Computed values

1. Cd₂MgSTe₂ (P3m1), mercury incorporated on the cadmium sublattice (Hg_Cd) (next to 3 S and 1 Te), 1 of 8 replaced: MACE-MPA-0 (machine-learned potential) energy of substitution 0.85 eV